Simulation summary

compound; case; theory; remark; mean W 4f XPS binding-energy shift (initial-state approximation, referenced to the mean line position inside the electrode) [eV]; lowest W 4f binding energy shift without final-state screening, with zero at the mean line in the electrode interior [eV]; upper end of the range of initial-state W 4f XPS shifts relative to the mean line within the electrode [eV]
metal-insulator-metal structure with W(110) electrodes and an amorphous HfO2 dielectric; model's 15 W atoms bonded to ten W and one O in the electrode in a stack; PBEsol on r2SCAN geometries; "atoms' shifts narrowly missed their lab check; one small model of the interface; the stack has a lower, rebuilt form"; 0.10; -0.18; 0.53